Simulation summary

Ti4ZnGa5 (space group P4/m)
functional: DFT-r2SCAN
11 component of the elastic stiffness tensor in Voigt notation: 208 GPa
12 component of the elastic stiffness tensor in Voigt notation: 65.9 GPa
13 component of the elastic stiffness tensor in Voigt notation: 82.6 GPa
33 component of the elastic stiffness tensor in Voigt notation: 190 GPa
44 component of the elastic stiffness tensor in Voigt notation: 107 GPa
66 component of the elastic stiffness tensor in Voigt notation: 69.4 GPa

CaY12Co6 (space group Im-3)
functional: DFT-r2SCAN
11 component of the elastic stiffness tensor in Voigt notation: 68.3 GPa
12 component of the elastic stiffness tensor in Voigt notation: 26.7 GPa
44 component of the elastic stiffness tensor in Voigt notation: 20.9 GPa

gamma-BiB3O6
functional: DFT-r2SCAN
44 component of the elastic stiffness tensor in Voigt notation: 90.3 GPa
55 component of the elastic stiffness tensor in Voigt notation: 120 GPa
66 component of the elastic stiffness tensor in Voigt notation: 96.6 GPa
15 component of the elastic stiffness tensor in Voigt notation: -5.6 GPa
25 component of the elastic stiffness tensor in Voigt notation: 0.3 GPa
35 component of the elastic stiffness tensor in Voigt notation: -27.4 GPa

NbPd6Ag (space group P4/mmm)
functional: DFT-r2SCAN
11 component of the elastic stiffness tensor in Voigt notation: 226 GPa
12 component of the elastic stiffness tensor in Voigt notation: 166 GPa
13 component of the elastic stiffness tensor in Voigt notation: 149 GPa
33 component of the elastic stiffness tensor in Voigt notation: 227 GPa
44 component of the elastic stiffness tensor in Voigt notation: 88.9 GPa
66 component of the elastic stiffness tensor in Voigt notation: 99.4 GPa

Sc3Co2Ge7 (space group Cmmm)
functional: DFT-r2SCAN
11 component of the elastic stiffness tensor in Voigt notation: 155 GPa
12 component of the elastic stiffness tensor in Voigt notation: 76.6 GPa
13 component of the elastic stiffness tensor in Voigt notation: 87.7 GPa
22 component of the elastic stiffness tensor in Voigt notation: 207 GPa
23 component of the elastic stiffness tensor in Voigt notation: 70.4 GPa
33 component of the elastic stiffness tensor in Voigt notation: 155 GPa

MnCoGa2 (space group P4/mmm)
functional: DFT-r2SCAN
11 component of the elastic stiffness tensor in Voigt notation: 233 GPa
12 component of the elastic stiffness tensor in Voigt notation: 74.6 GPa
13 component of the elastic stiffness tensor in Voigt notation: 92.3 GPa
33 component of the elastic stiffness tensor in Voigt notation: 179 GPa
44 component of the elastic stiffness tensor in Voigt notation: 89.3 GPa
66 component of the elastic stiffness tensor in Voigt notation: 90.3 GPa

Ti4VCo3 (space group Pmmm)
functional: DFT-r2SCAN
11 component of the elastic stiffness tensor in Voigt notation: 245 GPa
12 component of the elastic stiffness tensor in Voigt notation: 83.9 GPa
13 component of the elastic stiffness tensor in Voigt notation: 85.9 GPa
22 component of the elastic stiffness tensor in Voigt notation: 257 GPa
23 component of the elastic stiffness tensor in Voigt notation: 89.7 GPa
33 component of the elastic stiffness tensor in Voigt notation: 249 GPa

V2MoTe6 (space group C2/m)
functional: r2SCAN+rVV10
46 component of the elastic stiffness tensor in Voigt notation: 13.9 GPa

Nd3Tl5 (space group Cmcm)
functional: DFT-r2SCAN
11 component of the elastic stiffness tensor in Voigt notation: 90.2 GPa
12 component of the elastic stiffness tensor in Voigt notation: 45.2 GPa
13 component of the elastic stiffness tensor in Voigt notation: 43.5 GPa
22 component of the elastic stiffness tensor in Voigt notation: 92.1 GPa
23 component of the elastic stiffness tensor in Voigt notation: 33.5 GPa
33 component of the elastic stiffness tensor in Voigt notation: 94.0 GPa

Sc2HfTiAs4 (space group P2/m)
functional: DFT-r2SCAN
11 component of the elastic stiffness tensor in Voigt notation: 185 GPa
12 component of the elastic stiffness tensor in Voigt notation: 45.7 GPa
13 component of the elastic stiffness tensor in Voigt notation: 67.7 GPa
22 component of the elastic stiffness tensor in Voigt notation: 193 GPa
23 component of the elastic stiffness tensor in Voigt notation: 68.5 GPa
33 component of the elastic stiffness tensor in Voigt notation: 173 GPa

YCu2As2O4Te2 (space group C2/m)
functional: DFT-r2SCAN
11 component of the elastic stiffness tensor in Voigt notation: 87.7 GPa
12 component of the elastic stiffness tensor in Voigt notation: 34.0 GPa
13 component of the elastic stiffness tensor in Voigt notation: 21.0 GPa
22 component of the elastic stiffness tensor in Voigt notation: 105 GPa
23 component of the elastic stiffness tensor in Voigt notation: 36.0 GPa
33 component of the elastic stiffness tensor in Voigt notation: 81.1 GPa

Cu5AlP (space group P4/mmm)
functional: DFT-r2SCAN
11 component of the elastic stiffness tensor in Voigt notation: 211 GPa
12 component of the elastic stiffness tensor in Voigt notation: 86.1 GPa
13 component of the elastic stiffness tensor in Voigt notation: 122 GPa
33 component of the elastic stiffness tensor in Voigt notation: 174 GPa
44 component of the elastic stiffness tensor in Voigt notation: 77.8 GPa
66 component of the elastic stiffness tensor in Voigt notation: 55.2 GPa

Pd3Pt2Ga2 (space group C2/m)
functional: DFT-r2SCAN
46 component of the elastic stiffness tensor in Voigt notation: 17.0 GPa

Sc6PS5 (space group C2/m)
functional: DFT-r2SCAN
46 component of the elastic stiffness tensor in Voigt notation: 26.3 GPa

HfTaN3 (space group Pnma)
functional: DFT-r2SCAN
11 component of the elastic stiffness tensor in Voigt notation: 422 GPa
12 component of the elastic stiffness tensor in Voigt notation: 167 GPa
13 component of the elastic stiffness tensor in Voigt notation: 212 GPa
22 component of the elastic stiffness tensor in Voigt notation: 649 GPa
23 component of the elastic stiffness tensor in Voigt notation: 163 GPa
33 component of the elastic stiffness tensor in Voigt notation: 374 GPa

InV3O9 (space group C2/c)
functional: DFT-r2SCAN
44 component of the elastic stiffness tensor in Voigt notation: 13.2 GPa
55 component of the elastic stiffness tensor in Voigt notation: 30.3 GPa
66 component of the elastic stiffness tensor in Voigt notation: 29.6 GPa
15 component of the elastic stiffness tensor in Voigt notation: -3.6 GPa
25 component of the elastic stiffness tensor in Voigt notation: 7.8 GPa
35 component of the elastic stiffness tensor in Voigt notation: 6.9 GPa

Ca2HfTiN4 (space group P2/m)
functional: DFT-r2SCAN
46 component of the elastic stiffness tensor in Voigt notation: 4.1 GPa

La4AsSeS2 (space group P2/m)
functional: r2SCAN+rVV10
44 component of the elastic stiffness tensor in Voigt notation: 65.6 GPa
55 component of the elastic stiffness tensor in Voigt notation: 65.8 GPa
66 component of the elastic stiffness tensor in Voigt notation: 46.0 GPa
15 component of the elastic stiffness tensor in Voigt notation: -27.8 GPa
25 component of the elastic stiffness tensor in Voigt notation: 27.2 GPa
35 component of the elastic stiffness tensor in Voigt notation: -0.1 GPa

Sc2Pd3 (space group Cmcm)
functional: DFT-r2SCAN
44 component of the elastic stiffness tensor in Voigt notation: 8.4 GPa
55 component of the elastic stiffness tensor in Voigt notation: 40.7 GPa
66 component of the elastic stiffness tensor in Voigt notation: 39.5 GPa

Mg3FeO4 (space group P21/m)
functional: r2SCAN+U
46 component of the elastic stiffness tensor in Voigt notation: -1.6 GPa

Y2Mo2O7 (space group I4_1/a)
functional: r2SCAN+U
16 component of the elastic stiffness tensor in Voigt notation: -0.8 GPa

Hf3Co2Rh (space group P4/mmm)
functional: DFT-r2SCAN
11 component of the elastic stiffness tensor in Voigt notation: 249 GPa
12 component of the elastic stiffness tensor in Voigt notation: 131 GPa
13 component of the elastic stiffness tensor in Voigt notation: 111 GPa
33 component of the elastic stiffness tensor in Voigt notation: 276 GPa
44 component of the elastic stiffness tensor in Voigt notation: 73.9 GPa
66 component of the elastic stiffness tensor in Voigt notation: 75.0 GPa

C12H16FeN2O8 (space group C2/m)
functional: r2SCAN+rVV10
46 component of the elastic stiffness tensor in Voigt notation: 1.1 GPa

BaAg8Al4 (space group I4/mmm)
functional: DFT-r2SCAN
11 component of the elastic stiffness tensor in Voigt notation: 135 GPa
12 component of the elastic stiffness tensor in Voigt notation: 56.5 GPa
13 component of the elastic stiffness tensor in Voigt notation: 51.2 GPa
33 component of the elastic stiffness tensor in Voigt notation: 146 GPa
44 component of the elastic stiffness tensor in Voigt notation: 11.3 GPa
66 component of the elastic stiffness tensor in Voigt notation: 25.1 GPa